Simulation summary

Within r²SCAN, NaAlMo2O8 [P-3m1] is found to have a net spin moment of 0.00 Bohr magnetons per atom.

Within r²SCAN, LiScB2C2 [P-6m2] is found to have a line resistivity at 8 nm linewidth and 300 K (square cross-section, r2SCAN) of 24.2 μΩ·cm.